{"formula": "Pt4Ca3As4", "sg": "Pmmm", "xc": "DFT (r2SCAN)", "DOS at the Fermi level [per eV per atom]": 0.47}